First-principles data

Y2Cr3Sn5 in P4/mmm was studied in r2SCAN, where its crystallographic density D$_{x}$ equals 6.69 g cm⁻³, its decomposition energy ΔE$_{d}$ (compound minus competing phases) equals 297 meV atom⁻¹, its cohesive energy equals 3.59 eV/atom and its DOS at E$_{F}$ equals 0.53 per eV per atom.
Within r²SCAN+rVV10, trigonal Co$_{2}$PdBi in P3 is found to have a crystallographic density D$_{x}$ of 10.66 g cm⁻³, a decomposition energy ΔE$_{d}$ (compound minus competing phases) of 130 meV atom⁻¹, a cohesive energy of 4.27 eV/atom and a DOS at E$_{F}$ of 0.61 per eV per atom.
Within r²SCAN+rVV10, monoclinic InMoO$_{3}$ in C2/m is found to have a crystallographic density D$_{x}$ of 5.42 g cm⁻³, a decomposition energy ΔE$_{d}$ (compound minus competing phases) of 94 meV atom⁻¹ and a cohesive energy of 5.28 eV/atom.
Within r2SCAN, TiW2Ni in F-43m is found to have a crystallographic density D$_{x}$ of 13.41 g cm⁻³, a decomposition energy ΔE$_{d}$ (compound minus competing phases) of 241 meV atom⁻¹, a cohesive energy of 6.30 eV/atom and a DOS at E$_{F}$ of 0.97 per eV per atom.
Within r²SCAN+rVV10, monoclinic HfGeAs$_{2}$ in P2$_{1}$/m is found to have a crystallographic density D$_{x}$ of 8.52 g cm⁻³, a decomposition energy ΔE$_{d}$ (compound minus competing phases) of 49 meV atom⁻¹, a cohesive energy of 4.83 eV/atom and a DOS at E$_{F}$ of 0.08 per eV per atom.
monoclinic NiPd$_{2}$F$_{6}$ in P2$_{1}$ was studied in r²SCAN+U, where its crystallographic density D$_{x}$ equals 5.48 g cm⁻³ and its decomposition energy ΔE$_{d}$ (compound minus competing phases) equals 14 meV atom⁻¹.
Within r²SCAN+rVV10, cubic K$_{16}$LiMgV$_{8}$Mn$_{6}$H$_{48}$ in Fm-3m is found to have a crystallographic density D$_{x}$ of 2.51 g cm⁻³, a decomposition energy ΔE$_{d}$ (compound minus competing phases) of 41 meV atom⁻¹, a cohesive energy of 2.63 eV/atom and a DOS at E$_{F}$ of 0.21 per eV per atom.
Within r2SCAN, MnFe2N3 in Imm2 is found to have a crystallographic density D$_{x}$ of 5.33 g cm⁻³, a decomposition energy ΔE$_{d}$ (compound minus competing phases) of 49 meV atom⁻¹, a cohesive energy of 4.73 eV/atom and a DOS at E$_{F}$ of 0.43 per eV per atom.